DFT results

r2SCAN+rVV10 predicts that amorphous Ge₀.₄₃Te₀.₃₉Sb₀.₁₈ (remark: a learned potential made the glass) has a volumetric mass density of 5.658 g/cm3, a Young's modulus of elasticity of 32.615 GPa, a ⟨CN⟩ of 3.107, a mean bond length of 2.697 Å and an E_form of 0.085 eV per atom.